Crystal, Case, Functional, Remark, C–N bond length [Å], d_min(C–C) [Å], Longest C–C bond length [Å], Height above the topmost non-hydrogen atom of the adsorbate-free surface [Å]
"bare, unpassivated (-111) surface of the monoclinic polymorph of HfO2", "C atom (in C6H4N3; bonded to N and 2 C; one of 2 alike) of reacted benzotriazole (split into C6H4N3 (on Hf) and H (on O)), surface coverage 0.76 nm⁻²", r2SCAN+rVV10, other products may be lower, 1.36, 1.40, 1.41, 2.6